First-principles data

orthorhombic Rh4PtB2 (rhodium platinum boride) (Ima2); DFT (r2SCAN); formation energy from the elements: -0.20 eV atom⁻¹
cubic TaCrMn4 intermetallic (F-43m); DFT (r2SCAN); formation energy from the elements: 0.11 eV atom⁻¹
rhombohedral K4Y3PaS8 (potassium yttrium protactinium sulfide) (R-3m); r²SCAN+rVV10; formation energy from the elements: -2.07 eV atom⁻¹
BaCeCuS3 (Cmcm); r²SCAN+rVV10; formation energy from the elements: -1.97 eV atom⁻¹
orthorhombic CuRh3O6 (copper rhodium oxide) (Cmmm); r²SCAN+U; formation energy from the elements: -0.91 eV atom⁻¹
cubic SrCaSn intermetallic (F-43m); DFT (r2SCAN); formation energy from the elements: -0.73 eV atom⁻¹
hexagonal Y3MnIn3Ge2 (yttrium manganese indium germanide) (P-62m); DFT (r2SCAN); formation energy from the elements: -0.64 eV atom⁻¹
monoclinic Ti2CoIn intermetallic (C2/m); DFT (r2SCAN); formation energy from the elements: -0.25 eV atom⁻¹